* a-In-Ga-O (cation ratio In:Ga = 1:5), O atom (bonded to 1 In and 2 Ga; 3.91 Å from the defect) at an O vacancy (charge 0; the missing O was bonded to 1 In and 2 Ga; nearest metals Ga at 1.5 Å, In at 1.8 Å, Ga at 2.3 Å, Ga at 3.2 Å and Ga at 3.4 Å): HSE06 on r2SCAN geometries (remark: such values missed their lab check; a learned potential made the glass) quadrupole coupling C_Q of ¹⁷O 6.04 MHz
* IrSi (Pnma), Ca_Si defect, Δμi ≤ 0 and vacancy E_f ≥ 0 as the only bounds on the rich limits, no limits from other compounds: PBEsol on r2SCAN geometries (remark: not checked against measurements; may not be converged with the cell's size) solution energy (Ir-rich, Ca from bulk Ca) 1.40 eV, solution energy (Si-rich, Ca from bulk Ca) 2.85 eV
* the gas-phase ligand exchange Ru(acac)2(CO)2 + SiH2I2 → Ru(acac)I(CO)2 + SiH2IOC(CH3)(CHC(CH3)(O)), acac: acetylacetonate: ωB97X-D3(BJ) (ωB97X-V for some structures) activation entropy at 298 K and 1 bar (from separated reactants, singlet path) -195.5 J/(mol K), zero-point contribution to the activation enthalpy (from separated reactants, singlet path) 1.8 kJ/mol
* aqueous conversion of [Fe(C6H6O7)(H2O)3] (octahedral, quintet, ligand bound by 1 alcohol OH and 2 carboxyl O, protonated at carboxyl O and coordinated alcohol O) to [Fe(C6H6O7)(H2O)2] (trigonal bipyramidal, quintet, ligand bound by 1 alcohol OH and 2 carboxyl O, protonated at carboxyl O and coordinated alcohol O), balanced by liquid water; ligand, in any protonation state: citrate: r2SCAN-D4/SMD//B3LYP-D4 with no outer waters (remark: not checked against measurements) standard Gibbs energy change at 25 °C 19.2 kJ/mol
* zircon-type HfSiO4, B_Si-F_O, charge -1, spin 1/2, about Cs symmetry, nucleus: O with 1 B at 1.46 Å and 2 Hf at 2.09 to 2.21 Å, 1.46 Å from the atom with the most spin, mean of 2 alike: HSE06 (remark: this charge is never the stable one) principal ¹⁷O hyperfine value (smallest in size) -22.7 MHz, principal ¹⁷O hyperfine value (middle in size) -23.2 MHz, principal ¹⁷O hyperfine value (largest in size) -39.2 MHz, core-polarization part of the isotropic ¹⁷O hyperfine coupling 3.15 MHz
* monoclinic HfO2, Br_O defect, charge +2, spin 1/2, on the O site with 3 Hf at a mean 2.08 Å, about C1 symmetry, nucleus: Hf with 7 O at 2.04 to 2.30 Å, 2.12 Å from the atom with the most spin: HSE06 (remark: this charge is never the stable one) net spin on the atom (in its Voronoi cell) -0.008 electrons, net p spin on the atom (in its PAW sphere) -0.001 electrons, net d spin on the atom (in its PAW sphere) -0.008 electrons
* bixbyite La2O3, Br_O defect: r²SCAN Bader charge of the Br atom (defect charge +1) -0.70 e
* gas-phase reaction SiH2Cl2 + H2 → SiH3Cl + HCl: ωB97X-D3(BJ) Si-Cl distance (reacting bond in the first reactant) 2.04 Å, Si-Cl Mayer bond order (reacting bond in the first reactant) 1.18, Hirshfeld charge on the Si in the first reactant 0.35 e, H-H distance (reacting bond in the second reactant) 0.76 Å, H-H Mayer bond order (reacting bond in the second reactant) 1.00
* wurtzite AlN (P63mc), Li on Al's site next to a vacancy of N, charge -1, atom: Li with 3 N at 1.97 to 1.99 Å, part of the defect: r2SCAN ΔSCF (remark: such values missed their lab check, which had only other elements) core-level Li 1s binding-energy shift (relative to Li on Al's site at charge -2) 0.98 eV, initial-state part of the Li 1s shift (relative to Li on Al's site at charge -2) 1.06 eV, final-state (screening) part of the Li 1s shift (relative to Li on Al's site at charge -2) -0.08 eV
* HF-mediated Si-H bond rupture of SiF3-H with H3O⁺, in water, associative route in 1 M pre-associated etchant with 3 extra explicit solvent waters: ωB97M-V/SMD//B3LYP-D4 (remark: this method missed its lab check) Gibbs energy of the reactant complex relative to the separated reactants (25 °C) 28.2 kJ/mol, Gibbs energy of the first transition state relative to the separated reactants (Si-F forms, Si-O forms and H transfer, 25 °C) 60.5 kJ/mol, Gibbs energy of the intermediate relative to the separated reactants (adduct, 25 °C) 47.8 kJ/mol, Gibbs energy of the second transition state relative to the separated reactants (Si-H breaks and H transfer, 25 °C) 71.9 kJ/mol, Gibbs energy of the product complex relative to the separated reactants (25 °C) -59.8 kJ/mol
* the reaction Si3H8* → SiH3SiHSiH3* + H* on Si-terminated tetragonal MoSi2(112) precovered with 5.6 I per nm², 1.24 nm² cell: r2SCAN+rVV10//rev-vdW-DF2 (remark: the same calculation in rev-vdW-DF2 missed its lab check on clean surfaces' barriers; the barrier may be far too high, as the path may not begin at the reactant's lowest pose; the surface itself rearranges; the layer rearranges into a higher form than its reference, and a lower one may exist; the search may have missed a lower arrangement of the layer) energy of the transition state relative to the gas-phase reactant 0.82 eV, energy of the transition state less that on the clean surface, both relative to the gas 1.01 eV
* a (111) superlattice of perovskite SrTiO3 and CaZrO3, 3 and 1 cation planes in turn, stress-free, space group R3, pseudocubic axes a ≤ b ≤ c: GGA-PBEsol (remark: the same calculation in r2SCAN+rVV10 missed its lab check; the cell is polar, so this may be a frozen ferroelectric's response; omits the quantum motion that keeps real SrTiO3 non-polar) soft-mode share of the ionic permittivity along b 0.20, soft-mode share of the ionic permittivity along c 0.20
* initially bare Cu(110), then modified (added Cl: 8.4 per nm²), recoil ejection of Cl from the surface, kick along the outward normal to the Cl atom, which has 3 Cl-Cu bonds to the surface and lies 0.41 Å below the highest atom, 0.72 nm² cell at 0 K: r2SCAN molecular dynamics (remark: not checked against measurements) outward kinetic energy left to the Cl once it has escaped (estimated after a recoil of 3.584 eV) 0.13 eV, outward kinetic energy left to the Cl once it has escaped (estimated after a recoil of 4.734 eV) 1.37 eV
* one Zr atom filling a monovacancy 4.4 Å beneath the W(110) surface: RPBE on rescaled rev-vdW-DF2 geometries (remark: the same calculation in rev-vdW-DF2 missed its lab check on pure metals) substitution energy (Zr taken from solid Zr, W returned to solid W) 0.01 eV
* supported W cluster (4 atoms) on clean TiO2(110) in the rutile structure, lowest-energy geometry found, no chemical reaction with the support: r2SCAN+rVV10 (remark: this method missed its lab check; rests on an intact structure that is metastable against reacting with the surface; depends on the slab's thickness) binding energy per atom against isolated adatoms (positive if bound) 1.61 eV, energy to detach one atom as an isolated adatom 2.97 eV, energy to split into adsorbed clusters of 2 and 2 atoms 3.08 eV
* bixbyite In2O3 (Ia-3), Ag on In's site, on the In site with 6 O neighbours at a mean 2.19 Å, net spin 1 μB at charge +1 and 0 μB at charge 0, in a metastable form at charge +1: HSE06 mass-weighted displacement ΔQ between the charge states (+1/0) 1.99 amu^½ Å, largest displacement of an atom between the charge states (+1/0) 0.20 Å